Calculated properties

When BaSrScTiO6 (space group F-43m, #216) is calculated with MACE-MPA-0 (machine-learned potential), the Debye temperature (elastic) is 506.6 K.
When a neutral Te vacancy (site 2 of 2) in La6Sb2AsTe3 (space group P-1, #2) (36-atom cell) is calculated with DFT (PBEsol), the average DOS within approximately ±0.4 eV of the Fermi level is 0.521 states/eV per atom.
We ran DFT-LDA on a neutral Cu-on-Pt antisite defect in PtCu2Al (space group C2/m, #12) (36-atom cell) and found that its average DOS within approximately ±0.4 eV of the Fermi level is 0.310 states/eV per atom.
We ran DFT-LDA on the (110) surface of Sc5RuAl4 (space group P4/mmm) (9.3 Å film) and found that its WF is 3.4 eV.
When La substituting for Y in Y2CuSe (space group R-3m) (1 in 14) is calculated with DFT (r2SCAN), the unit-cell parameter a is 3.955 Å, the unit cell dimension c is 21.34 Å, the ⟨d⟩ from the doped site to its 6 NNs is 2.991 Å and the volume change per atom is 1.244 %.
We ran HSE03 on a (010) slab of HfSn2SiO8 (space group Immm, #71) (9.8 Å film) (remark: doubtful: it includes the strain energy of another functional's geometry) and found that its γ_surf is 1.0 J/m2.
We ran r2SCAN+SOC on Nb4AgAu11 (space group Cm, #8) (far pair) and found that its average DOS within approximately ±0.4 eV of the Fermi level is 0.534 states/eV per atom.
When a nanosheet of Ag2HfCl6 (space group P-31m, #162) (2 layers) is calculated with HSE06+D3, the electron affinity χ is 3.8 eV.